At the r²SCAN level, the Y_Al–V_O pair in α-Al₂O₃ (charge state 0) (remark: the vacancy's electrons may be shared out unevenly) shows a q_Bader(Al) for one atom 2.3 Å from the defect center of 1.42 e, a q_Bader(O) for one atom 2.3 Å from the defect center of -1.63 e, a q_Bader(Al) for one atom 2.4 Å from the defect center of 2.44 e, a q_Bader(O) for one atom 2.4 Å from the defect center of -1.63 e, a q_Bader(Al) for one atom 2.5 Å from the defect center of 2.40 e and an O Bader charge (mean of 2 atoms, 2.5 Å from defect centre) of -1.60 e. According to r²SCAN, a Zn atom (bonded to 4 O; 2.85 Å from the defect) at an O vacancy holding one H (charge -1; as H on metal; the missing O was bonded to 1 In and 3 Zn; nearest metals Zn at 1.7 Å, In at 1.8 Å, Zn at 2.2 Å, Zn at 2.5 Å and Zn at 3.5 Å) in amorphous In-Ga-Zn oxide (In:Ga:Zn = 1:1:2) (remark: not checked against measurements; a learned potential made the glass; it may ionize in a larger cell; metals trap two of the electrons, and in HSE06 such forms are almost never as stable as charge +1; without the cell's charged background, about 0.2 eV higher per unit of positive charge; with the core hole its sign may differ) has a ΔEB(Zn 1s, initial state) with respect to the pristine-film Zn average of -0.02 eV and a change in the atom's initial-state Zn 1s binding energy on introducing the defect of 0.04 eV.